| crystal | space group | functional | softest optical mode frequency at q = 0 (negative if unstable) [1/cm] |
|---|---|---|---|
| HfMoCN | P3m1 | SevenNet-l3i5 (machine-learned potential) | 143.3 |
| WMoGe2Si2 | P4mm | PBE | 132.5 |